DFT results

Crystal	Space group	Case	Functional	Remark	Result
Fe₂Si₄O₁₁	#2	-	r²SCAN+U+rVV10	-	bulk modulus 66 GPa
K₂ZnTe₂	#72	-	r²SCAN+rVV10	-	bulk modulus 21 GPa
GdNbSiN₄	#33	-	DFT (r2SCAN)	-	volume 14.5 Å³/atom
Mg₂MnRuN₄	#119	-	DFT (r2SCAN)	-	largest atomic moment 3.01 μB; magnetisation 0.14 T; size of the spin polarisation at Fermi level 85 %; lead of parallel spins over the best other order -67.5 meV per magnetic atom
WB6	P63/mmc	-	DFT (r2SCAN)	-	density 7.46 g/cm³; energy above competing phases 48 meV/atom; cohesive energy 6.58 eV/atom; states at Fermi level 0.04 per eV per atom
Ta₃C	#2	-	DFT (r2SCAN)	-	density 15.39 g/cm³; energy above competing phases 45 meV/atom; cohesive energy 8.35 eV/atom; states at Fermi level 0.43 per eV per atom
CrMoF₇	#2	-	r²SCAN+U+rVV10	the magnetic order is undecided	lead of parallel spins over the best other order -4.8 meV per magnetic atom
Cr₃Co₆NiH₁₀	#12	-	DFT (r2SCAN)	-	shear modulus 81 GPa; Young's modulus 204 GPa
V₅Fe₄B₂	#65	-	DFT (r2SCAN)	-	shear modulus 121 GPa; Young's modulus 288 GPa
LiMnMoO₄F	#9	-	DFT (r2SCAN)	-	density 3.66 g/cm³; energy above competing phases 43 meV/atom; cohesive energy 5.20 eV/atom
CaScGaH₂	#107	-	DFT (r2SCAN)	-	net magnetic moment 0.00 μB/atom
Zn₃Bi₂	#137	spin-restricted	r²SCAN+rVV10	-	formation energy 0.17 eV/atom
Sc₈Ni₅Ga₃ (110)	#221	spin-restricted	DFT (PBEsol)	-	surface energy 1.37 J/m2
Sr₂MoOS₃	#63	-	DFT (r2SCAN)	-	density 4.34 g/cm³; cohesive energy 4.91 eV/atom
Zr2SnSe5	P3m1	-	r²SCAN+rVV10	-	net magnetic moment 0.00 μB/atom
BaMn₂SbP (103)	#107	-	DFT (r2SCAN)	-	surface energy 0.59 J/m2
MnFe2Pd	I-4m2	-	DFT (r2SCAN)	-	density 8.46 g/cm³; energy above competing phases 253 meV/atom; cohesive energy 4.18 eV/atom; states at Fermi level 0.64 per eV per atom
CdFe₂S₄	#164	-	r²SCAN+rVV10	-	calculated band gap 0.59 eV
Ca₂Si₃S	#166	-	DFT (r2SCAN)	-	calculated band gap 0.11 eV
Co₂Ni₂PdAs	#63	-	DFT (PBEsol)	the magnetic order is undecided	largest atomic moment 1.72 μB; magnetisation 0.62 T; size of the spin polarisation at Fermi level 54 %; lead of parallel spins over the best other order 1 meV per magnetic atom
AuSbO	#14	-	r²SCAN+rVV10	-	density 9.66 g/cm³; energy above competing phases 54 meV/atom; cohesive energy 3.91 eV/atom; states at Fermi level 0.13 per eV per atom
Cu₂ThO₄	#88	-	r²SCAN+U	-	volume 11.9 Å³/atom
BaTa3Zn5	Pmma	-	DFT (r2SCAN)	-	volume 19.9 Å³/atom
ordered Hg₀.₅Zn₀.₅F₂	#15	-	DFT (r2SCAN)	-	calculated band gap 2.38 eV